rSCAN run on PtPbSeTe (space group Pmn21, #31) finished: density of states within about 0.2 eV of the Fermi energy = 0.378 states/eV per atom